| compound | symmetry | system | method | remark | result |
|---|---|---|---|---|---|
| Tc3Ni34O40 | I4/mmm | temperature: 300, mass of: Tc, mass: 186.2 | Boltzmann equation in r2SCAN+U, with Tc's mass set to 186.2 | without scattering by spins | Tr(κ_ph)/3 at T = 300 K from the phonon Boltzmann equation at the r2SCAN+U level, with one atomic species assigned a different mass 13.84 W/m-K; average κ_L without isotope scattering at 300 K (r2SCAN+U BTE, one element's mass changed) 13.99 W/m-K |
| MnPtAl | P63/mmc | - | r2SCAN | - | bulk elastic modulus 154 GPa |
| CuAg4Br5 | R3m | - | r2SCAN | - | maximum IR mode intensity 196 km/mol per formula unit; total integrated infrared absorption intensity per unit volume 1.83 km/mol per Å³; fraction of the total IR intensity in the strongest line 38 %; highest Γ-point phonon frequency without LO–TO splitting 167 cm-1 |
| HgSiN2 | Pna21 | - | strained cells' stresses (r2SCAN) | - | longitudinal modulus used as AMSET input 306 GPa |